Simulation summary

Sr7Ni [C2/c]
functional: DFT-r2SCAN
site moments (Ni): 0.15 μB

NbV₂Si₆ [C222, orthorhombic]
functional: DFT-r2SCAN
permittivity at 633 nm (ε1): 17
permittivity at 633 nm (ε2): 24

MnCu₄In [P6₃mc, hexagonal]
functional: DFT-r2SCAN
electrons per atom (filled shells, In 5p): 3.0
band centre from the Fermi level (filled shells, In 5p): -3.49 eV

La₆Mg₅Bi [Cmmm, orthorhombic]
functional: DFT-r2SCAN
states at the Fermi level per eV per atom of its element (La 5d): 1.14
states at the Fermi level per eV per atom of its element (La 4f): 0.096
states at the Fermi level per eV per atom of its element (Bi 6s): 0.015
states at the Fermi level per eV per atom of its element (Bi 6p): 0.19

Sc4SiTe2Se [P2/m]
functional: DFT-r2SCAN
elastic constant (C46): 16.1 GPa

ThV₂Si₂C [P4/mmm, tetragonal]
functional: DFT-r2SCAN
unscreened plasma energy of free electrons: 2.79 eV
least unscreened plasma energy over polarisations: 1.97 eV
lowest plasmon: 16.92 eV
sunlight absorbed by an opaque piece: 47 %
daylight through a 10 nm film: 29 %
width of hyperbolic range: 0.00 eV

C₆H₆CuN₂O₄ [C2/c, monoclinic]
functional: r²SCAN+rVV10
quadrupole coupling size (N): 3.53 MHz
highest NQR line (N): 3.06 MHz

ZrRhP [P21/m]
functional: DFT-r2SCAN
unscreened plasma energy of free electrons: 2.19 eV
least unscreened plasma energy over polarisations: 1.51 eV
lowest plasmon: 20.34 eV
sunlight absorbed by an opaque piece: 49 %
daylight through a 10 nm film: 17 %
width of hyperbolic range: 0.00 eV

Rb₂Hg₂Te₂Se [C2/m, monoclinic]
functional: r²SCAN+rVV10
electrons per atom (filled shells, Te 5p): 4.9
band centre from the valence band top (filled shells, Te 5p): -1.81 eV
electrons per atom (filled shells, Se 4p): 5.2
band centre from the valence band top (filled shells, Se 4p): -1.23 eV

Mg₂Pd₅Zn [Pbam, orthorhombic]
functional: DFT-r2SCAN
electrons per atom (filled shells, Pd 4d): 9.6
band centre from the Fermi level (filled shells, Pd 4d): -2.64 eV
electrons per atom (filled shells, Zn 3d): 10
band centre from the Fermi level (filled shells, Zn 3d): -6.96 eV

La2Au3Sn [Pmm2]
functional: DFT-r2SCAN
formation energy: -0.90 eV/atom

Cs₂Y₂PaSe₆ [C2/m, monoclinic]
functional: DFT-HSE06
calculated band gap: 2.11 eV

La₄O₄SeS₂ [Amm2, orthorhombic]
functional: DFT-r2SCAN
hole mass (along b): 0.61 m_e
hole mass (along a): 2.0 m_e
hole mass (along c): 3.6 m_e

Sc₄NBrCl₄ [C2/m, monoclinic]
functional: DFT-r2SCAN
permittivity at 633 nm (ε1): 5.3
permittivity at 633 nm (ε2): 7.7

Ni₂Rh₉Cu [P4/mmm, tetragonal]
functional: DFT-r2SCAN
field gradient Vzz (Ni): 0.43 ×10²¹ V/m²
field gradient's asymmetry (Ni): 0.00
quadrupole coupling size (Ni): 1.68 MHz
highest NQR line (Ni): 0.841 MHz
field gradient Vzz (Cu): 0.10 ×10²¹ V/m²
field gradient's asymmetry (Cu): 0.00

Y₃Co₄Ni₂ [P6̄m2, hexagonal]
functional: DFT-r2SCAN
formation energy: -0.16 eV/atom

Ti₆N [P3̄1m, trigonal]
functional: DFT-r2SCAN
elastic constant (C11): 247 GPa
elastic constant (C12): 91.4 GPa
elastic constant (C13): 77.9 GPa
elastic constant (C33): 273 GPa
elastic constant (C44): 71.7 GPa
elastic constant (C15): 13.4 GPa

Ag2TcF6 [P42/mnm]
functional: DFT-r2SCAN
site moments (Tc): 1.73 μB

V4Re [R-3m]
functional: DFT-r2SCAN
states at Fermi level with spin-orbit coupling: 1.12 per eV per atom

SrLa5Sb6 [C2/m]
functional: r²SCAN+rVV10
band centre from the Fermi level (filled shells, Sb 5p): -1.16 eV

K₂Th₂PuTe₆ [C2/m, monoclinic]
functional: r²SCAN+rVV10
states at the Fermi level per eV per atom of its element (Th 6d): 0.38
states at the Fermi level per eV per atom of its element (Th 5f): 0.10
states at the Fermi level per eV per atom of its element (Pu 6d): 0.25
states at the Fermi level per eV per atom of its element (Pu 5f): 3.70
states at the Fermi level per eV per atom of its element (Te 5s): 0.002
states at the Fermi level per eV per atom of its element (Te 5p): 0.034

BaGeSi [P2₁3, cubic]
functional: DFT-r2SCAN
mean Bader charge (Ba): 1.25 e
mean Bader charge (Ge): -0.75 e
mean Bader charge (Si): -0.50 e

CaYMg [I4mm, tetragonal]
functional: DFT-r2SCAN
largest spin moment within a sphere: 0.21 μB

LiSrInO₃ [P2₁/m, monoclinic]
functional: DFT-r2SCAN
formation energy: -2.27 eV/atom